Calculated properties

FeSi2 (Cmce), +3% biaxial strain in the (100) plane by HSE06 hybrid DFT (remark: doubtful: two programs disagree under PBEsol) → electron effective mass m* 2.95 m0
C4H5BrClN3 (P-1) by PBEsol+D3(BJ) (remark: doubtful) → electron effective mass m* 5.39 m0